Computed values

When cubic Ba$_4$Te$_3$Se (Pm$\bar{3}$m, #221) is calculated with DFT-r2SCAN, the calculated band gap E$_g$ is 2.07 eV.